DFT results

Formula & Symmetry & System & Method & Remark & Result \\
\hline
magnesium cadmium zinc sulfide (Mg₃Cd₂Zn₃S₈) & Pm & neutral magnesium-site vacancy (site 1 of 3), 32-site supercell & DFT-r2SCAN & - & average outward displacement of the defect's nearest neighbors 0.094 Å; maximum host-atom displacement Δr_max 0.287 Å \\
RuFeIr4 & Pmmm & neutral Ru-on-Ir antisite (next to 4 Fe, 7 Ir and 1 Ru), 36-atom cell & DFT-r2SCAN & - & average outward displacement of the defect's nearest neighbors -0.009 Å; maximum host-atom displacement Δr_max 0.025 Å \\
intermetallic HfTi₅Ga₆ & Immm & neutral titanium on the gallium site (next to 4 Ga, 1 Hf and 7 Ti), 36-site supercell & DFT-r2SCAN & - & average outward displacement of the defect's nearest neighbors -0.015 Å; maximum host-atom displacement Δr_max 0.052 Å \\
titanium niobium antimonide (TiNb₂Sb) & P4₂/mmc & neutral antimony on the titanium site, 32-site supercell & DFT-r2SCAN & - & average outward displacement of the defect's nearest neighbors 0.061 Å; maximum host-atom displacement Δr_max 0.194 Å \\
intermetallic Pt₉Pd₂Au & P4/mmm & neutral palladium on the platinum site (site 2 of 4), 24-site supercell & DFT-r2SCAN & - & average outward displacement of the defect's nearest neighbors -0.001 Å; maximum host-atom displacement Δr_max 0.018 Å \\
calcium platinum phosphide (CaPtP) & P2₁3 & neutral phosphorus-site vacancy, 24-site supercell & DFT-r2SCAN & - & average outward displacement of the defect's nearest neighbors -0.568 Å; maximum host-atom displacement Δr_max 0.586 Å \\
Sr4SbBr5 & C2/m & neutral Sb-on-Br antisite (site 2 of 3), 30-atom cell & DFT-HSE06 & - & average outward displacement of the defect's nearest neighbors 0.061 Å; maximum host-atom displacement Δr_max 1.151 Å \\
MgPd4As2 & P1 & neutral Mg vacancy (12-fold site), 28-atom cell & DFT-PBEsol & - & average outward displacement of the defect's nearest neighbors -0.060 Å; maximum host-atom displacement Δr_max 0.252 Å \\
MgNiSi3 & I4mm & neutral Si-on-Mg antisite, 25-atom cell & DFT-r2SCAN & - & average outward displacement of the defect's nearest neighbors 0.016 Å; maximum host-atom displacement Δr_max 0.294 Å \\
Ga2AlP3 & Cc & neutral Al-on-Ga antisite (site 1 of 2), 48-atom cell & DFT-r2SCAN & - & average outward displacement of the defect's nearest neighbors 0.002 Å; maximum host-atom displacement Δr_max 0.004 Å \\
SnGeIn₄Se₈ & R3m & neutral selenium-site vacancy (next to 1 Ge, 2 In and 1 Sn), 28-site supercell & DFT-PBEsol & - & average outward displacement of the defect's nearest neighbors 0.043 Å; maximum host-atom displacement Δr_max 0.550 Å \\
lithium barium titanium oxide (Li₂BaTiO₄) & I-42m & neutral oxygen-site vacancy, 32-site supercell & DFT-PBEsol & - & average outward displacement of the defect's nearest neighbors 0.138 Å; maximum host-atom displacement Δr_max 0.149 Å \\
intermetallic Ta₃W₃Mo & Cm & neutral tantalum-site vacancy (site 1 of 3), 28-site supercell & DFT-r2SCAN & doubtful: the result may have an error that comes from the set-up or the analysis & average outward displacement of the defect's nearest neighbors -0.021 Å \\
intermetallic HfIn₂ & P4/mmm & neutral hafnium-site vacancy, 24-site supercell & DFT-r2SCAN & - & average outward displacement of the defect's nearest neighbors -0.034 Å; maximum host-atom displacement Δr_max 0.035 Å \\
intermetallic Y₆Ga₂Al & P-62m & neutral aluminum on the yttrium site (11-fold site), 27-site supercell & DFT-r2SCAN & - & average outward displacement of the defect's nearest neighbors 0.010 Å; maximum host-atom displacement Δr_max 0.868 Å \\
manganese palladium antimonide (MnPd₁₂Sb₃) & P4/mmm & neutral palladium-site vacancy (site 4 of 5), 32-site supercell & DFT-PBEsol & - & average outward displacement of the defect's nearest neighbors -0.052 Å; maximum host-atom displacement Δr_max 0.200 Å \\